{"formula": "Mg2Zn5CdO8", "sg": "P1", "xc": "r2SCAN+rVV10", "remark": "doubtful: it includes the strain energy of another functional's geometry", "E_mix (ref. MgZn3O4 and MgCd3O4, both Cmc21) [meV/atom]": 12.80}